{"compound": "4H-SiC", "space_group": "P6_3mc, no. 186", "system": "Mg_Si–B_Si pair, both on k sites of Si, spin moment 3 μB in charge state 0 and 2 μB in charge state -1, metastable in charge state -1", "method": "HSE06 hybrid DFT", "remark": "the spin is unsure", "generalized coordinate change ΔQ, charge states 0/-1 [amu^½ Å]": 0.74, "largest shift in atomic position between the relaxed 0 and -1 charge states [Å]": 0.05}
{"compound": "β-Ga2O3", "system": "point defect Mo_Ga, Ga site with O coordination number 6 and average bond distance 2.00 Å, supercell moment 2 μB for charge +1, 3 μB for charge 0", "method": "DD-r2SCAN", "generalized coordinate change ΔQ, charge states +1/0 [amu^½ Å]": 1.47, "largest shift in atomic position between the relaxed +1 and 0 charge states [Å]": 0.11}
{"compound": "interstitial H near the interface of amorphous ZrO2 on amorphous Al2O3", "system": "0.3 Å into the amorphous Al2O3 from interface 2, bonded to 1 O at charge +1, bonded to 2 Zr at charge -1", "method": "HSE06 hybrid DFT", "remark": "one site in one model; this method missed its lab check; includes rebonding", "offset ΔQ of the potential energy minima in the configuration coordinate diagram, +1/-1 [amu^½ Å]": 6.9}
{"compound": "Si", "system": "C_i–Zn_Si pair, μ_tot(q = +1) = 1 μB, μ_tot(q = 0) = 0 μB", "method": "DD-r2SCAN", "remark": "it has rearranged away from the named sites; the same atoms are lower as another defect", "generalized coordinate change ΔQ, charge states +1/0 [amu^½ Å]": 4.47, "largest shift in atomic position between the relaxed +1 and 0 charge states [Å]": 0.47}
{"compound": "BN", "space_group": "F-43m", "system": "interstitial B, net spin 0 μB at charge +1 and 1 μB at charge 0, in a metastable form at charge 0", "method": "r2SCAN meta-GGA", "generalized coordinate change ΔQ, charge states +1/0 [amu^½ Å]": 0.87, "largest shift in atomic position between the relaxed +1 and 0 charge states [Å]": 0.19}
{"compound": "ordered Hf0.5Zr0.5O2", "space_group": "Pc, no. 7", "system": "point defect Zn_Hf, μ_tot(q = 0) = 0 μB, μ_tot(q = -1) = 1 μB", "method": "HSE06 hybrid DFT", "remark": "one charge is never the lowest (negative U)", "generalized coordinate change ΔQ, charge states 0/-1 [amu^½ Å]": 6.28, "largest shift in atomic position between the relaxed 0 and -1 charge states [Å]": 1.06}
{"compound": "θ-Al2O3", "space_group": "C2/m, no. 12", "system": "point defect V_Al, Al site with O coordination number 4 and average bond distance 1.77 Å, supercell moment 1 μB for charge -2, 0 μB for charge -3", "method": "r2SCAN meta-GGA", "remark": "an unsure charge correction", "generalized coordinate change ΔQ, charge states -2/-3 [amu^½ Å]": 1.49, "largest shift in atomic position between the relaxed -2 and -3 charge states [Å]": 0.15}
{"compound": "C", "space_group": "Fd-3m", "system": "O on C's site, net spin 0 μB at charge +2 and 1 μB at charge +1", "method": "HSE06 hybrid DFT", "generalized coordinate change ΔQ, charge states +2/+1 [amu^½ Å]": 1.45, "largest shift in atomic position between the relaxed +2 and +1 charge states [Å]": 0.27}
{"compound": "AlN", "system": "V_N–Si_Al pair, μ_tot(q = 0) = 0 μB, μ_tot(q = -1) = 1 μB", "method": "HISS", "generalized coordinate change ΔQ, charge states 0/-1 [amu^½ Å]": 1.64, "largest shift in atomic position between the relaxed 0 and -1 charge states [Å]": 0.20}
{"compound": "zinc-blende InP", "space_group": "F-43m", "system": "Pd on In's site, net spin 2 μB at charge +1 and 3 μB at charge 0", "method": "HSE06 hybrid DFT", "remark": "the same atoms are lower as another defect; the spin is unsure", "generalized coordinate change ΔQ, charge states +1/0 [amu^½ Å]": 1.88, "largest shift in atomic position between the relaxed +1 and 0 charge states [Å]": 0.09}
{"compound": "monoclinic HfO2", "space_group": "P21/c", "system": "La on Hf's site next to interstitial Cu, net spin 0 μB at charge +2 and 1 μB at charge +1, in a metastable form at charge +1", "method": "HISS", "generalized coordinate change ΔQ, charge states +2/+1 [amu^½ Å]": 2.05, "largest shift in atomic position between the relaxed +2 and +1 charge states [Å]": 0.12}
{"compound": "rutile TiO2", "system": "point defect V_O, μ_tot(q = +2) = 0 μB, μ_tot(q = +1) = 1 μB", "method": "HISS", "remark": "depends on the cell's size", "generalized coordinate change ΔQ, charge states +2/+1 [amu^½ Å]": 1.80, "largest shift in atomic position between the relaxed +2 and +1 charge states [Å]": 0.12}